(100)-oriented t-zirconium oxide surface, top layer ZrO2, then ZrO2 | r²SCAN | calculated gap at face: 3.93 eV
Y4Ti3GeO14 (space group R-3m, no. 166) | r²SCAN with HSE06 band edges (remark: only lower bounds) | p type limit above valence band: 1.53 eV | n type limit below conduction band: 1.04 eV
YSc3O6 (space group P21/m), Sc vacancy, site 2e at 0.45 0.25 0.33 | r²SCAN with HSE06 band edges (remark: further charges may be stable) | transition level above valence band (+1/-1): 0.77 eV | transition level below conduction band (+1/-1): 3.50 eV | transition level above valence band (-2/-3): 1.34 eV | transition level below conduction band (-2/-3): 2.93 eV
(100)-oriented Th3P4-type La3Te4 surface, top layer half a layer of La, then 2 Te | r²SCAN+rVV10 | work function: 2.89 eV
BiScTe3 (space group R3m, no. 160), point defect F_Te, lattice site 3a (0 0 0.82), growth environment most favourable for its incorporation | r²SCAN+rVV10 with HSE06 band edges | formation energy with Fermi level in mid gap: 1.60 eV
Ti0.75Ru0.25O2 (space group P42/mnm, no. 136), disordered solid solution | r²SCAN | mean sizes of spin moments in atomic spheres (Ru): 1.01 μB
(010)-oriented SrAg2TiS4 surface (space group I222, no. 23), top layer 2 S, then SrAg2Ti, from the bulk band edges | HSE | ionization potential: 5.43 eV
(001)-oriented SrFeCoGe2 surface (space group I-4m2, no. 119), top layer half a layer of Sr, then Ge | r²SCAN | surface energy: 0.98 J/m²
rutile germanium oxide (space group P42/mnm, no. 136), nearest-neighbor V_O–H_i pair | r²SCAN (remark: the atom fills the vacancy) | binding energy (positive if they attract) (v_O(0) + H_i(+1) → v_O–H_i(+1)): 1.35 eV
Be2Si2As3P (space group C2, no. 5), point defect V_Be, in the growth regime where the defect forms most readily | r²SCAN with HSE06 band edges (remark: further charges may be stable) | formation energy with Fermi level at valence band top (charge +2): 2.29 eV | formation energy with Fermi level at valence band top (charge 0): 2.48 eV | formation energy with Fermi level at valence band top (charge -1): 2.82 eV | formation energy with Fermi level at valence band top (charge -2): 3.55 eV
LuGG (space group Ia-3d, no. 230), point defect Zr_Lu | r²SCAN with HSE06 band edges (remark: further charges may be stable) | unpaired electrons (charge +1): 0.00 | unpaired electrons (charge 0): 1
foordite tin niobate, point defect N_O, Wyckoff site 8f, x = 0.22, y = 0.06, z = 0.35 | r²SCAN with HSE06 band edges (remark: further charges may be stable) | unpaired electrons (charge 0): 1 | unpaired electrons (charge -1): 0.00